Calculated properties

Within PBEsol+DMFT, AlCoCuNi (Pmmm) is found to have a largest long-lived d-shell local moment in the paramagnetic state of 0.478 Bohr magnetons, an instantaneous d-shell moment (maximum over sites) of 1.432 Bohr magnetons and a quasiparticle mass enhancement factor m*/mb of 1.733.

TaAgCo4 (F-43m) was studied in PBEsol+DMFT, where its largest long-lived d-shell local moment in the paramagnetic state equals 0.415 Bohr magnetons, its instantaneous d-shell moment (maximum over sites) equals 1.487 Bohr magnetons and its quasiparticle mass enhancement factor m*/mb equals 1.691.

Within PBEsol+DMFT, LaTi2Mn3 (P4/mmm) is found to have a largest long-lived d-shell local moment in the paramagnetic state of 2.425 Bohr magnetons and an instantaneous d-shell moment (maximum over sites) of 2.939 Bohr magnetons.

Within PBEsol+DMFT, ZrPdPt7 (Fmm2) is found to have a largest long-lived d-shell local moment in the paramagnetic state of 0.057 Bohr magnetons, an instantaneous d-shell moment (maximum over sites) of 0.776 Bohr magnetons and a quasiparticle mass enhancement factor m*/mb of 1.010.

ZrPd2Cu (I4/mmm) was studied in PBEsol+DMFT, where its largest long-lived d-shell local moment in the paramagnetic state equals 0.000 Bohr magnetons, its instantaneous d-shell moment (maximum over sites) equals 0.742 Bohr magnetons and its quasiparticle mass enhancement factor m*/mb equals 1.005.

Within PBEsol+DMFT, TiSi3C4 (P3m1) is found to have a largest long-lived d-shell local moment in the paramagnetic state of 0.056 Bohr magnetons and an instantaneous d-shell moment (maximum over sites) of 1.468 Bohr magnetons.

NiCo2Pd (P4mm) was studied in PBEsol+DMFT, where its largest long-lived d-shell local moment in the paramagnetic state equals 1.169 Bohr magnetons, its instantaneous d-shell moment (maximum over sites) equals 1.740 Bohr magnetons and its quasiparticle mass enhancement factor m*/mb equals 2.852.

TaVSi2Sb2 (P4mm) was studied in PBEsol+DMFT, where its largest long-lived d-shell local moment in the paramagnetic state equals 0.150 Bohr magnetons, its instantaneous d-shell moment (maximum over sites) equals 1.828 Bohr magnetons and its quasiparticle mass enhancement factor m*/mb equals 1.138.

Within PBEsol+DMFT, CrAu8 (I4/mmm) is found to have a largest long-lived d-shell local moment in the paramagnetic state of 4.480 Bohr magnetons and an instantaneous d-shell moment (maximum over sites) of 4.542 Bohr magnetons.

Within PBEsol+DMFT, zinc-blende CuO (ε = +2.4% along [110], all other strain components zero) is found to have a largest long-lived d-shell local moment in the paramagnetic state of 0.938 Bohr magnetons and an instantaneous d-shell moment (maximum over sites) of 0.973 Bohr magnetons.

Within PBEsol+DMFT, Ta2CuRuNi2Ga2 (C222) is found to have a largest long-lived d-shell local moment in the paramagnetic state of 0.096 Bohr magnetons, an instantaneous d-shell moment (maximum over sites) of 1.470 Bohr magnetons and a quasiparticle mass enhancement factor m*/mb of 1.170.

Pd3TeSe5 (P3m1) (in the unit cell of Pt3TeSe5) was studied in PBEsol+DMFT, where its largest long-lived d-shell local moment in the paramagnetic state equals 0.047 Bohr magnetons, its instantaneous d-shell moment (maximum over sites) equals 0.960 Bohr magnetons and its quasiparticle mass enhancement factor m*/mb equals 1.034.

Ta2NbC2 (C2/c) was studied in PBEsol+DMFT, where its largest long-lived d-shell local moment in the paramagnetic state equals 0.035 Bohr magnetons, its instantaneous d-shell moment (maximum over sites) equals 1.679 Bohr magnetons and its quasiparticle mass enhancement factor m*/mb equals 1.026.

HfNbNiSi3 (Amm2) was studied in PBEsol+DMFT, where its largest long-lived d-shell local moment in the paramagnetic state equals 0.080 Bohr magnetons, its instantaneous d-shell moment (maximum over sites) equals 1.728 Bohr magnetons and its quasiparticle mass enhancement factor m*/mb equals 1.139.

Pb2TiNbO6 (P4/mmm) ((001) biaxial strain, ε = -1%) was studied in PBEsol+DMFT, where its largest long-lived d-shell local moment in the paramagnetic state equals 0.169 Bohr magnetons, its instantaneous d-shell moment (maximum over sites) equals 1.453 Bohr magnetons and its quasiparticle mass enhancement factor m*/mb equals 1.215.

Nb3In (Pm-3n) (6 GPa) was studied in PBEsol+DMFT, where its largest long-lived d-shell local moment in the paramagnetic state equals 0.195 Bohr magnetons, its instantaneous d-shell moment (maximum over sites) equals 1.749 Bohr magnetons and its quasiparticle mass enhancement factor m*/mb equals 1.148.